Crystal  Space group  Case  Functional  Remark  Result
cubic AuNb$_3$  No. 223  under biaxial strain of -1.5% in the (111) plane  OFR2  -  mean density of states in a window of roughly ±0.2 eV centred on E$_F$ 1.366 states/eV per atom; strain energy E$_s$ 4.813 meV/atom; avg. in-plane stress (+ = tension) -3.222 GPa
monoclinic SnPbSr$_2$O$_6$  No. 14  external pressure of 8 GPa  DFT-HSE06  without LO-TO splitting  highest Γ-point phonon frequency 752 cm^-1
Ge6SiC  P3m1  -  DFT-HSE06  -  lowest optical phonon frequency at Γ (imaginary shown as negative) 56.65 cm^-1
Ti2Cd  I4/mmm  on the lattice of Ti2Ir  DFT-HSE06  -  calculated band gap 0.00 eV
trigonal PtLaI  No. 164  -  rVV10  -  volume 33.2 A^3/atom
rhombohedral Mg$_2$PI  No. 160  -  PET-OMAD-S (machine-learned potential)  -  lowest optical phonon frequency at Γ (imaginary shown as negative) 38.05 cm^-1
tetragonal InZnZrHf  No. 99  -  HSE03  -  bulk modulus B$_0$ 103 GPa
monoclinic Zn$_2$Be$_2$Te$_3$Se  No. 5  -  DFT-r2SCAN  -  ΔE$_f$ -0.59 eV atom⁻¹